First-principles data

When BaHf3O9Sr2 in P-3m1 is calculated with PBE, the hole mass (harmonic mean over directions) is 1.244 m_e.

When Mg6S5Se in P3m1 (+2% biaxial strain in the (10-10) plane, other dimensions held) is calculated with PBEsol, the hole mass (harmonic mean over directions) is 0.686 m_e, the energy relative to the unstrained cell is 6.893 meV/atom and the mean in-plane stress, positive in tension is 2.314 GPa.

We ran PBE on ScInSi2O7 in C2 (+0.75% shear strain between [010] and [001]) and found that its hole mass (harmonic mean over directions) is 2.507 m_e.

We ran LDA on CdMg5O6 in C2/m (biaxial ε∥ = +1.5%, (001) plane) (remark: doubtful) and found that its hole mass (harmonic mean over directions) is 1.264 m_e.

When OS3Zn4 in Cm (biaxial ε∥ = -1.2%, (010) plane) is calculated with PBEsol+D3, the hole mass (harmonic mean over directions) is 0.398 m_e, the energy relative to the unstrained cell is 1.998 meV/atom and the mean in-plane stress, positive in tension is -1.525 GPa.

When Sn2Ge2STe3 in Cm is calculated with revPBE, the hole mass (harmonic mean over directions) is 0.127 m_e.

When MgO2Sn in P21/m (biaxial ε∥ = -0.5%, (001) plane) is calculated with PBE+D3(BJ), the hole mass (harmonic mean over directions) is 1.292 m_e, the energy relative to the unstrained cell is 0.131 meV/atom and the mean in-plane stress, positive in tension is -0.262 GPa.

We ran r2SCAN+D3(BJ) on ordered WSe0.25S1.75 in Cm (biaxial ε∥ = -2%, (100) plane) and found that its hole mass (harmonic mean over directions) is 0.761 m_e, its energy relative to the unstrained cell is 15.09 meV/atom and its mean in-plane stress, positive in tension is -6.623 GPa.

We ran PBE on C2PbSi in R3m (biaxial ε∥ = -1%, (0001) plane) and found that its hole mass (harmonic mean over directions) is 0.244 m_e, its energy relative to the unstrained cell is 3.017 meV/atom and its mean in-plane stress, positive in tension is -3.319 GPa.

When Bi3LaO8 in Cm is calculated with r2SCAN (remark: doubtful: the result may have an error that comes from the set-up or the analysis), the hole mass (harmonic mean over directions) is 2.805 m_e.

We ran mBJ on defect chalcopyrite CdGa2Se4 in I-4 (+1.5% biaxial strain in the (001) plane) (remark: doubtful) and found that its hole mass (harmonic mean over directions) is 1.344 m_e.

We ran PBE on AlLu4NbO10 in Cc (biaxial ε∥ = +1.5%, (001) plane) and found that its hole mass (harmonic mean over directions) is 3.924 m_e and its mean in-plane stress, positive in tension is 2.184 GPa.

When KO6ScZr2 in Pmm2 is calculated with SCAN, the hole mass (harmonic mean over directions) is 1.916 m_e.

When ordered WS0.75Se1.25 in P3m1 (biaxial ε∥ = -2%, (0001) plane) is calculated with GFN1-xTB (tight binding) (remark: doubtful: it relaxed to a cell whose proportions differ from the given one's by over 8%), the hole mass (harmonic mean over directions) is 1.233 m_e, the energy relative to the unstrained cell is 10.26 meV/atom and the mean in-plane stress, positive in tension is -4.690 GPa.

When InBPSb in R3m (at 3 GPa) is calculated with optB88-vdW, the hole mass (harmonic mean over directions) is 0.150 m_e, the shear modulus (Hill average) is 44.30 GPa, the Young's modulus (Hill average) is 112.4 GPa, the elastic constant C11 is 144.1 GPa and the elastic constant C12 is 45.52 GPa.

When cubic perovskite cesium calcium bromide in Pm-3m is calculated with PBE (remark: doubtful), the hole mass (harmonic mean over directions) is 1.443 m_e.

We ran GLLB-SC on ordered W0.5Mo0.5SSe in P3m1 (+2% strain along [11-20], no Poisson relaxation) and found that its hole mass (harmonic mean over directions) is 0.757 m_e.

When a sheet of W2S3Se is calculated with GLLB-SC, the hole mass (harmonic mean over directions) is 0.422 m_e.

We ran rev-vdW-DF2 on ordered W0.5Mo0.5Se2 in P-6m2 (biaxial ε∥ = +2.4%, (0001) plane) and found that its hole mass (harmonic mean over directions) is 0.810 m_e, its energy relative to the unstrained cell is 15.45 meV/atom and its mean in-plane stress, positive in tension is 4.745 GPa.

We ran r2SCAN+rVV10 on CuNaNbO6Ta in R3 (remark: doubtful) and found that its hole mass (harmonic mean over directions) is 3.894 m_e.

We ran PBEsol on Be2Cd3S4Te in I-4m2 and found that its hole mass (harmonic mean over directions) is 0.408 m_e, its shear modulus (Hill average) is 18.46 GPa, its Young's modulus (Hill average) is 50.72 GPa, its elastic constant C11 is 105.6 GPa and its elastic constant C12 is 34.92 GPa.

We ran LDA on B3N5Sc2 in C2 (remark: doubtful) and found that its hole mass (harmonic mean over directions) is 1.010 m_e.

When NiSnNb2O8 in C2/m (+1% biaxial strain in the (001) plane) is calculated with PBE+U (remark: doubtful), the hole mass (harmonic mean over directions) is 1.496 m_e.

We ran PBE on spinel CdIn2O4 in Fd-3m (remark: doubtful) and found that its hole mass (harmonic mean over directions) is 3.567 m_e.